ordered RhAl₀.₆₂₅Ga₀.₃₇₅ in R3
functional: r2SCAN+SOC
remark: doubtful: it includes the strain energy of another functional's geometry
ΔHf: -0.86 eV/atom

Ag₉Cu in P4/m
functional: PBEsol
lowest zone-center optical phonon frequency (negative if imaginary): 80.49 cm⁻¹

Pd₆Ni₂AgSn₃ in C2/m
functional: r2SCAN
V/N: 15.6 Å^3/atom

MnCoFe₂ in P4/mmm
functional: LDA
V/N: 10.4 Å^3/atom

K₂Li₂HfTe₄ in C2/m
functional: HISS
B0: 26 GPa

Ca₃ZnTaNbO₉ in P3m1
functional: r2SCAN
ΔHf: -2.98 eV/atom

Pb₂In₂S₃Po₂ in P3̄m1
functional: LDA
ΔHf: -0.40 eV/atom

F in C2/m
functional: r2SCAN+D3(BJ)
calculated density: 2.217 g cm⁻³
lattice parameter β (conventional cell): 117.5 degrees
experiment: F2 (solid): density 1.9 g/cm³